When α-Ga2O3 (R-3c) with a 3.12% W fraction on the Ga sublattice (1.3×10²¹ cm⁻³) (periodic array of neutral dopants, at the undoped r2SCAN lattice, site symmetry 3, no spin-orbit coupling) is calculated with HSE06 on r²SCAN geometries (remark: not checked against measurements), the mean energy of the minority-spin W d level in the conduction band (above the valence band edge) is 7.51 eV, the bottom of the minority-spin W d level in the conduction band (above the valence band edge) is 7.41 eV, the top of the minority-spin W d level in the conduction band (above the valence band edge) is 7.62 eV, the filling of the minority-spin W d level in the conduction band is 0.0 % and the share on W of the minority-spin W d level in the conduction band is 65 %.